* C5H7Br3N2 (P21/c, #14): r²SCAN+rVV10 shifted to the HSE06 gap direct absorption onset at α = 1 μm⁻¹ 5.15 eV, calculated absorption onset energy minus bandgap 0.00 eV, direct absorption onset at α = 10 μm⁻¹ 5.20 eV, coefficient of direct absorption for 589 nm light 0.00 per μm, ideal solar cell efficiency for a 0.5 μm thick absorber with direct absorption only 0.0 %
* Ca4Al6PoO12 (I-43m): DFT (r2SCAN) splitting of the top two valence bands 0.00 eV
* Rb2(OH)Br (P21/m): hybrid DFT (HSE06) calculated minimum direct energy gap 5.07 eV, calculated SOC-corrected band gap 5.05 eV
* MoPt3 (Pmmn): DFT (r2SCAN) density of states at the Fermi energy including spin-orbit interaction 0.74 per eV per atom
* Ti2Pd4Cu3 (C2/m): DFT (r2SCAN) L* 79, CIELAB red-green coordinate a* 1, CIELAB b* -1, C* value in CIELAB color space 2
* Na2CuAsS4 (I-4, #82): r²SCAN shifted to the HSE06 gap refractive index perpendicular to the c axis at 589 nm 2.70, refractive index nc at 589 nm 2.60
* FePd7 (I4/mmm): DFT (r2SCAN) net magnetization 0.72 μB/atom
* nickel titanium vanadium sulfide NiTiVS4 (Imma, #74): hybrid DFT (HSE06) calculated bandgap energy 0.00 eV